Calculated properties

C2H4 on dehydrated amorphous SiO2 with strained, exposed Si and 1.4 free OH/nm², molecular adsorbate, areal density 0.69 nm⁻²
functional: r2SCAN+rVV10
remark: one small patch, and a learned potential made the glass; the surface is metastable, as it has a lower form; at best metastable, as a reacted form is lower in r2SCAN+rVV10
sum of the net atomic Bader charges over the adsorbate: 0.03 e
adsorption-induced vacuum level shift: -0.06 eV

solid Hf(C14H20NSi2)(NMe2) (C14H20NSi2 has SMILES C[Si](C)([N-][Si](C)(C)[c-]1cccc1)[c-]1cccc1), molecular solid, P21/c, 4 f.u. per primitive cell, assumed isostructural with the zirconium analogue
functional: r2SCAN-D4//rev-vdW-DF2
remark: the same calculation in rev-vdW-DF2 missed its lab check on differences between like compounds
static sublimation energy without vibrational contributions: 104.9 kJ mol⁻¹
latent heat of sublimation at 298 K, estimated by subtracting 2RT from the static energy: 100.0 kJ mol⁻¹
D4 London dispersion contribution to the sublimation energy (no vibrations): 72.2 kJ mol⁻¹

gaseous ZnHPh, name: hydrido(phenyl)zinc
functional: binary-encounter-Bethe (BEB) theory on Hartree-Fock orbitals with an ωB97M-V threshold
remark: not checked against measurements
σ_ion (total, electron impact, 70 eV): 15.7 Å²
σ_ion (total, electron impact, 100 eV): 15.3 Å²
σ_ion (total, electron impact, 200 eV): 12.4 Å²
σ_ion (total, electron impact, 500 eV): 7.54 Å²
σ_ion (total, electron impact, 1000 eV): 4.69 Å²

Sn-substituted Pca2₁ ZrO2, 3.12% of cation sites, unstressed, disorder represented by a single Zr31SnO64 quasirandom cell
functional: r2SCAN+rVV10
remark: not checked against measurements
cell length a: 5.273 angstrom
unit-cell dimension along the b axis: 5.059 angstrom
lattice constant c: 5.083 angstrom

initially bare Ag(111), after adsorbing 10.4 Cl per nm², reaction 1/2 Cl2(g) → Cl(surface), 0.86 nm² cell
functional: rev-vdW-DF2//r2SCAN+rVV10
remark: r2SCAN+rVV10 missed its lab check; a rebuilt layer, which a real surface needn't reach
integral reaction energy at this coverage, averaged from zero coverage: -1.30 eV
average reaction energy from 7.0 per nm² to this coverage: -0.91 eV

near-interface oxygen vacancy in a-Al2O3/a-SiO2, 0.6 Å into the amorphous Al2O3 from interface 1, total charge +1, reaction: H in the O vacancy → the vacancy + H on a nearby anion
functional: r2SCAN + transition-state theory with a kT/h prefactor
remark: one path at one site in one model; not checked against measurements
log10 of the forward rate constant (s⁻¹) from the ZPE-corrected barrier at 125 °C: -11.3
log10 of the forward rate constant (s⁻¹) from the ZPE-corrected barrier at 400 °C: -1.2

noncentrosymmetric orthorhombic Pca2₁ polymorph of ZrO2, biaxial strain +1% in the (001) film plane, domain-wall-free switching along the path that swaps polar and spacer layers
functional: PBEsol
remark: not checked against measurements
ferroelectric switching energy barrier: 43.6 meV per formula unit
spontaneous polarisation along c, taken as half the switched charge: 50.8 μC/cm2

reaction Mo((CH3)3CN)N* → MoN* + (CH3)3CN* on Mo/N-terminated β-Mo2N(001)
functional: harmonic transition-state theory on r2SCAN+rVV10//rev-vdW-DF2
remark: the same calculation in rev-vdW-DF2 missed its lab check on barriers
base-10 logarithm of the per-site reverse rate constant in s⁻¹ at 300 °C and unit coverages: 9.6